Simulation summary

- Sr₂MgHfS₅ in Cmc2₁, #36: r2SCAN (remark: signs depend on the cell's orientation) piezoelectric stress coefficient (e15) 0.32 C/m², piezoelectric stress coefficient (e24) 0.14 C/m², piezoelectric stress coefficient (e31) 0.14 C/m², piezoelectric stress coefficient (e32) 0.43 C/m², piezoelectric stress coefficient (e33) 0.77 C/m²
- MgMnTi₂O₆ in R3, #146: r2SCAN+U and HSE06 (remark: signs depend on the cell's orientation) piezoelectric stress coefficient (e11) 0.10 C/m², piezoelectric stress coefficient (e14) -0.03 C/m², piezoelectric stress coefficient (e15) 0.01 C/m², piezoelectric stress coefficient (e22) -0.01 C/m², piezoelectric stress coefficient (e31) 0.03 C/m², piezoelectric stress coefficient (e33) 0.23 C/m²
- Mg₃Si₄O₁₀(O₂) in Cc, #9: r2SCAN+rVV10 and r2SCAN (remark: signs depend on the cell's orientation) piezoelectric stress coefficient (e11) 0.01 C/m², piezoelectric stress coefficient (e12) 0.00 C/m², piezoelectric stress coefficient (e13) 0.01 C/m², piezoelectric stress coefficient (e15) 0.00 C/m², piezoelectric stress coefficient (e24) -0.01 C/m², piezoelectric stress coefficient (e26) -0.01 C/m²
- BiMgO₂F in P4mm, #99: r2SCAN (remark: signs depend on the cell's orientation) piezoelectric stress coefficient (e15) 1.13 C/m², piezoelectric stress coefficient (e31) 0.09 C/m², piezoelectric stress coefficient (e33) 1.01 C/m²
- LaYO₂(CN₂) in P3m1, #156: r2SCAN (remark: signs depend on the cell's orientation) piezoelectric stress coefficient (e15) 0.04 C/m², piezoelectric stress coefficient (e22) -0.08 C/m², piezoelectric stress coefficient (e31) -0.01 C/m², piezoelectric stress coefficient (e33) -0.14 C/m²
- Zn(OH)2 in P212121: r2SCAN (remark: signs depend on the cell's orientation) piezoelectric stress coefficient (e14) 0.01 C/m², piezoelectric stress coefficient (e25) 0.00 C/m², piezoelectric stress coefficient (e36) 0.11 C/m²
- ZnScGaO₄ in R3m, #160: r2SCAN (remark: signs depend on the cell's orientation) piezoelectric stress coefficient (e15) 0.26 C/m², piezoelectric stress coefficient (e22) 0.28 C/m², piezoelectric stress coefficient (e31) 0.18 C/m², piezoelectric stress coefficient (e33) -0.46 C/m²
- MnInCr₂O₆ in P1, #1: r2SCAN+U and HSE06 (remark: signs depend on the cell's orientation) piezoelectric stress coefficient (e31) -0.10 C/m², piezoelectric stress coefficient (e32) 0.02 C/m², piezoelectric stress coefficient (e33) -0.93 C/m², piezoelectric stress coefficient (e34) -0.36 C/m², piezoelectric stress coefficient (e35) 0.02 C/m², piezoelectric stress coefficient (e36) 0.01 C/m²
- silicon carbide (SiC) in P6₃mc, #186: r2SCAN (remark: signs depend on the cell's orientation) piezoelectric stress coefficient (e15) 0.02 C/m², piezoelectric stress coefficient (e31) -0.01 C/m², piezoelectric stress coefficient (e33) 0.06 C/m²
- ScCrV2O6 in P1: r2SCAN+U and HSE06 (remark: signs depend on the cell's orientation) piezoelectric stress coefficient (e21) 0.10 C/m², piezoelectric stress coefficient (e22) 0.02 C/m², piezoelectric stress coefficient (e23) 0.08 C/m², piezoelectric stress coefficient (e24) 0.32 C/m², piezoelectric stress coefficient (e25) 0.18 C/m², piezoelectric stress coefficient (e26) 0.47 C/m²
- HgZnSe2 in Pmn21: r2SCAN+rVV10 and r2SCAN (remark: signs depend on the cell's orientation) piezoelectric stress coefficient (e15) 0.23 C/m², piezoelectric stress coefficient (e24) -0.29 C/m², piezoelectric stress coefficient (e31) 0.26 C/m², piezoelectric stress coefficient (e32) -0.21 C/m², piezoelectric stress coefficient (e33) -0.07 C/m²
- NH₄BAsO₄F in Cc, #9: r2SCAN+rVV10 and r2SCAN (remark: signs depend on the cell's orientation) piezoelectric stress coefficient (e11) 0.03 C/m², piezoelectric stress coefficient (e12) 0.07 C/m², piezoelectric stress coefficient (e13) 0.05 C/m², piezoelectric stress coefficient (e15) -0.01 C/m², piezoelectric stress coefficient (e24) 0.01 C/m², piezoelectric stress coefficient (e26) 0.15 C/m²
- BaCu2SnSe4 in Ama2: r2SCAN+rVV10 and r2SCAN (remark: signs depend on the cell's orientation) piezoelectric stress coefficient (e15) -0.05 C/m², piezoelectric stress coefficient (e24) -0.04 C/m², piezoelectric stress coefficient (e31) 0.07 C/m², piezoelectric stress coefficient (e32) -0.34 C/m², piezoelectric stress coefficient (e33) -0.02 C/m²
- CrW2Se2S4 in R3m: PBEsol+U (remark: signs depend on the cell's orientation) piezoelectric stress coefficient (e11) -0.73 C/m², piezoelectric stress coefficient (e12) 0.52 C/m², piezoelectric stress coefficient (e13) 0.03 C/m², piezoelectric stress coefficient (e15) 0.00 C/m², piezoelectric stress coefficient (e24) 0.01 C/m², piezoelectric stress coefficient (e26) 0.34 C/m²
- BiMg₂FeO₆ in R3, #146: r2SCAN+U and HSE06 (remark: signs depend on the cell's orientation) piezoelectric stress coefficient (e11) 0.12 C/m², piezoelectric stress coefficient (e14) 0.02 C/m², piezoelectric stress coefficient (e15) -0.38 C/m², piezoelectric stress coefficient (e22) -0.24 C/m², piezoelectric stress coefficient (e31) 0.27 C/m², piezoelectric stress coefficient (e33) 0.02 C/m²
- LaMgMnSnO6 in Pc: r2SCAN+U and HSE06 (remark: signs depend on the cell's orientation) piezoelectric stress coefficient (e31) 0.09 C/m², piezoelectric stress coefficient (e32) -0.46 C/m², piezoelectric stress coefficient (e33) -0.34 C/m², piezoelectric stress coefficient (e35) -0.97 C/m²
- ZnIn₂SnP₄ in I-42m, #121: r2SCAN (remark: signs depend on the cell's orientation) piezoelectric stress coefficient (e14) -0.01 C/m², piezoelectric stress coefficient (e36) -0.01 C/m²
- Ca₂AsPO₇ in Cm, #8: r2SCAN (remark: signs depend on the cell's orientation) piezoelectric stress coefficient (e31) -0.19 C/m², piezoelectric stress coefficient (e32) -0.06 C/m², piezoelectric stress coefficient (e33) -0.19 C/m², piezoelectric stress coefficient (e35) 0.02 C/m²
- LaNb₃O₉ in C2, #5: r2SCAN (remark: signs depend on the cell's orientation) piezoelectric stress coefficient (e14) 1.98 C/m², piezoelectric stress coefficient (e16) 7.96 C/m², piezoelectric stress coefficient (e21) 0.26 C/m², piezoelectric stress coefficient (e22) 5.66 C/m², piezoelectric stress coefficient (e23) 3.69 C/m², piezoelectric stress coefficient (e25) 1.47 C/m²
- Sr₂LaTaN₄ in Pmn2₁, #31: r2SCAN (remark: signs depend on the cell's orientation) piezoelectric stress coefficient (e15) 0.31 C/m², piezoelectric stress coefficient (e24) 0.17 C/m², piezoelectric stress coefficient (e31) 0.40 C/m², piezoelectric stress coefficient (e32) 0.60 C/m², piezoelectric stress coefficient (e33) -1.60 C/m²
- Sr₂Ag₂TeSeF₂ in P4mm, #99: r2SCAN (remark: signs depend on the cell's orientation) piezoelectric stress coefficient (e15) -0.02 C/m², piezoelectric stress coefficient (e31) -0.03 C/m², piezoelectric stress coefficient (e33) 0.03 C/m²
- InGaTeSe in P3m1: r2SCAN+rVV10 and r2SCAN (remark: signs depend on the cell's orientation) piezoelectric stress coefficient (e15) 0.03 C/m², piezoelectric stress coefficient (e22) 0.33 C/m², piezoelectric stress coefficient (e31) -0.26 C/m², piezoelectric stress coefficient (e33) 0.10 C/m²
- benitoite-type KMgP₃O₉: r2SCAN (remark: signs depend on the cell's orientation) piezoelectric stress coefficient (e22) 0.06 C/m²
- Sc₂VO₄(AsO₄) in I-4m2, #119: r2SCAN (remark: signs depend on the cell's orientation) piezoelectric stress coefficient (e15) -0.13 C/m², piezoelectric stress coefficient (e31) 0.34 C/m²